Simulation summary

[Pb(HSO4)(H2O)5]⁺ in aqueous solution, roughly octahedral, singlet, ligand bound by 1 sulfuryl O, protonated at sulfuryl O; ligand, in any protonation state: sulfate by B3LYP-D4/C-PCM with no outer waters => sulfuryl O–Pb bond distance 2.588 Å, shortest Pb–O(water) distance 2.541 Å, maximum Pb–O(water) bond length 2.873 Å